Computed values

At the r²SCAN+rVV10 level, NbTaTi$_{2}$Ga$_{2}$O$_{12}$ (space group #35) shows a net magnetization of 0.0 Bohr magnetons per atom.
At the HSE06 hybrid DFT level, Be2Si2C3 (space group I-4m2) shows a net magnetization of 0.0 Bohr magnetons per atom.
According to r²SCAN+rVV10, SnPt$_{4}$S$_{6}$ (space group #166) has a net magnetization of 0.0 Bohr magnetons per atom.
At the r2SCAN meta-GGA level, LaNiGe3 (space group I4mm) shows a net magnetization of 0.0 Bohr magnetons per atom.
According to r2SCAN meta-GGA, Ga$_{2}$LiGe$_{2}$ (space group #156) has a net magnetization of 0.0 Bohr magnetons per atom.
At the r²SCAN+rVV10 level, Be$_{2}$PH (space group #11) shows a net magnetization of 0.0 Bohr magnetons per atom.
At the r2SCAN meta-GGA level, anatase HfO2 (space group I41/amd) shows a net magnetization of 0.0 Bohr magnetons per atom.
At the optB86b-vdW level, GaCuBa$_{4}$N$_{4}$ (space group #65) shows a net magnetization of 0.0 Bohr magnetons per atom.
At the r²SCAN+rVV10 level, MgLiKSiS$_{4}$ (space group #29) shows a net magnetization of 0.0 Bohr magnetons per atom.
At the r2SCAN meta-GGA level, MnReGd$_{2}$B$_{4}$ (space group #11) shows a net magnetization of 1.4 Bohr magnetons per atom.
At the r²SCAN+U level, La2CuFeO6 (space group R-3) shows a net magnetization of 0.3 Bohr magnetons per atom.
At the r2SCAN meta-GGA level, HfMg$_{4}$N$_{4}$ (space group #215) shows a net magnetization of 0.0 Bohr magnetons per atom.
At the r2SCAN meta-GGA level, CsTaWO6 (space group Ima2) shows a net magnetization of 0.0 Bohr magnetons per atom.
According to r2SCAN meta-GGA, GaB$_{2}$ (space group #191) has a net magnetization of 0.0 Bohr magnetons per atom.
At the r2SCAN meta-GGA level, Zr$_{3}$CaN$_{4}$ (space group #221) shows a net magnetization of 0.0 Bohr magnetons per atom.
According to r2SCAN meta-GGA, Re$_{2}$TlKO$_{8}$ (space group #4) has a net magnetization of 0.0 Bohr magnetons per atom.
According to r2SCAN meta-GGA, Nb$_{5}$CuSr$_{2}$O$_{10}$ (space group #28) has a net magnetization of 0.0 Bohr magnetons per atom.
According to r²SCAN+U, CoPbSiO$_{4}$ (space group #4) (remark: the magnetic order is undecided) has a net magnetization of 0.0 Bohr magnetons per atom.
According to DFT-LDA, SnLa$_{2}$H (space group #129) has a net magnetization of 0.0 Bohr magnetons per atom.
At the r²SCAN+U level, WTi$_{2}$O$_{7}$ (space group #12) shows a net magnetization of 0.0 Bohr magnetons per atom.
At the r2SCAN meta-GGA level, Y$_{5}$CN$_{4}$ (space group #139) shows a net magnetization of 0.0 Bohr magnetons per atom.
At the r2SCAN meta-GGA level, Be2Si5N8 (space group Pmn21) shows a net magnetization of 0.0 Bohr magnetons per atom.
According to r²SCAN+U, Ni$_{4}$BaO$_{8}$ (space group #164) has a net magnetization of 0.0 Bohr magnetons per atom.
At the r2SCAN meta-GGA level, Sn$_{3}$Ca$_{9}$N$_{2}$ (space group #164) shows a net magnetization of 0.1 Bohr magnetons per atom.